zinc-blende cadmium selenide [#216] | HSE06@PBE | calculated lowest direct bandgap 1.457 eV; vs lab value: band gap 1.7 eV (sphalerite, 300 K, direct)
ordered Sc0.5In0.5N [#156] | B3LYP | calculated lowest direct bandgap 2.955 eV